adsorbed Al(acac)(CH<sub>3</sub>) on ruthenium (10-11), acac: acetylacetonate; rev-vdW-DF2; intramolecular C–O bond length of the adsorbed species: 1.40 Å
Al(CH3O)(CH3)2 adsorbed on Al-terminated D023-ZrAl3(110); rev-vdW-DF2 (remark: some starts fell apart, so it may be short-lived); intramolecular C–O bond length of the adsorbed species: 1.44 Å